With r²SCAN+rVV10, we obtain for a neutral Bi atom on Ge's site in (2×1) phase of H-covered Ge(001) (1.28 nm² cell) (remark: this method missed its lab check; a structure isn't fully relaxed) a segregation energy from layer 9 to layer 2, negative if favorable of -0.28 eV.